Calculated properties

| compound | symmetry | system | functional | remark | ionization potential [eV] | experiment |
|---|---|---|---|---|---|---|
| Cu2MgSiTe4 | I-42m | (101) surface, ending in half a plane of Mg over Te, from the bulk band edges | DFT-HSE06 | - | 5.60 | - |
| Ba2 O5 Y2(100) | C2/m, No. 12 | O termination above Ba, from the bulk band edges | DFT-r2SCAN | - | 3.52 | - |
| Cr1 O9 V3(10-1) | C2/c, No. 15 | O termination above O, from the bulk band edges | r2SCAN+U | - | 8.87 | - |
| Mn1 O8 Si2 Sr3(0001) | P-3m1, No. 164 | O termination above half a layer of Sr and Si, from the bulk band edges | DFT-HSE06 | - | 5.96 | - |
| Nd2 S2 Te1(01-11) | P-3m1, No. 164 | S termination above Nd, from the bulk band edges | r2SCAN+rVV10 | 4f levels left out | 5.44 | - |
| Cu2ZnSnS4 | Pmn21 | (210) surface, ending in Cu2ZnSnS4 over Cu2ZnSnS4, from the bulk band edges | DFT-r2SCAN | - | 5.38 | Cu2ZnSnS4 (I-4): ionisation energy = 5.28 eV (single crystal, XPS) |
| O9 Sr3 W2(001) | C2/c, No. 15 | Sr termination above 3 O, from the bulk band edges | DFT-r2SCAN | - | 5.55 | - |
| In2TeO6 | P321 | (10-10) surface, ending in 2 O over O, from the bulk band edges | DFT-r2SCAN | - | 8.46 | - |
| AgCSO3F3 (silver trifluoromethanesulfonate) | R-3, No. 148 | (0001) surface plane, 3 F termination above C, from the bulk band edges | r2SCAN+rVV10 | - | 6.87 | - |
| La3 O7 Sb1(110) | Cmcm, No. 63 | half a layer of O termination above O, from the bulk band edges | DFT-r2SCAN | - | 5.64 | - |
| CaPdF4 | I4/mcm | (112) surface, ending in F over 2 F, from the bulk band edges | DFT-HSE06 | - | 8.44 | - |
| RbVO(PO4) (rubidium vanadyl phosphate) | P212121, No. 19 | (100) surface plane, O termination above 2 O, from the bulk band edges | r2SCAN+U | - | 5.91 | - |
| nowackiite (Cu6Zn3As4S12) | - | (11-20) surface plane, S termination above Cu and ZnS, from the bulk band edges | DFT-r2SCAN | - | 5.18 | - |
| O12 Y4 Zr3(12-3) | P1, No. 1 | O12 Y4 Zr3 termination above O12 Y4 Zr3, from the bulk band edges | DFT-HSE06 | - | 6.53 | - |
| Nb8 O14 Sr1(110) | Pbam, No. 55 | Sr2O2 termination above Nb, from the bulk band edges | DFT-r2SCAN | - | 3.36 | - |
| monoclinic zinc metasilicate pyroxene(110) | - | O termination above Zn, from the bulk band edges | DFT-r2SCAN | - | 8.31 | - |
| Ba1 Pd2 S4(001) | P21/m, No. 11 | half a layer of Ba2S2 termination above S, from the bulk band edges | DFT-HSE06 | - | 3.85 | - |
| Al2 As2 Ca1 O7(10-14) | R32, No. 155 | O termination above Al, O and O, from the bulk band edges | DFT-HSE06 | - | 6.84 | - |
| Cu2 Ga2 S1 Se3(11-1) | C2, No. 5 | GaSe2 termination above Cu, from the bulk band edges | DFT-r2SCAN | - | 5.11 | - |
| Mg6 S1 Se5(10-1) | C2/m, No. 12 | Mg6 S1 Se5 termination above Mg6 S1 Se5, from the bulk band edges | DFT-r2SCAN | - | 5.30 | - |
| CoP2 (cobalt diphosphide) | P21/c, No. 14 | (100) surface plane, P termination above Co, from the bulk band edges | DFT-r2SCAN | - | 5.20 | - |
| Bi2 Ca1 O6 Pd1(10-14) | R3, No. 146 | O termination above 2 O, from the bulk band edges | DFT-r2SCAN | - | 4.37 | - |
| Ca1 O5 Sn2(110) | P-1, No. 2 | O termination above 2 O, from the bulk band edges | DFT-r2SCAN | - | 6.99 | - |
| F6 Ge1 Sn1(100) | Fm-3m, No. 225 | F termination above SnGeF4, from the bulk band edges | DFT-HSE06 | - | 8.54 | - |
| Au1 Bi3 O6(110) | P2/m, No. 10 | O termination above O and O, from the bulk band edges | DFT-HSE06 | - | 6.11 | - |
| NaCl-type strontium oxide(210) | - | half a layer of SrO termination above SrO, from the bulk band edges | DFT-r2SCAN | - | 3.91 | - |
| As2O3 (arsenic(III) oxide) | P21, No. 4 | (10-5) surface plane, O termination above AsO2, from the bulk band edges | r2SCAN+rVV10 | - | 6.57 | - |
| BaGe2F6 | C2/c | (110) surface, ending in half a plane of F over GeF, from the bulk band edges | DFT-HSE06 | - | 7.02 | - |
| H6 Hf1 Na2 O6(01-12) | R-3, No. 148 | H termination above O and Na, from the bulk band edges | r2SCAN+rVV10 | - | 5.62 | - |
| In7AlP8 | F-43m | (100) surface, ending in half a plane of In over 4 P, from the bulk band edges | r2SCAN+rVV10 | - | 4.96 | - |
| Ga1 Gd3 O6(010) | Cmc21, No. 36 | 2 O termination above O and 3 Gd, from the bulk band edges | DFT-r2SCAN | - | 6.04 | - |
| La2 O5 Zn2(010) | Pnma, No. 62 | half a layer of O termination above La, from the bulk band edges | DFT-r2SCAN | - | 4.35 | - |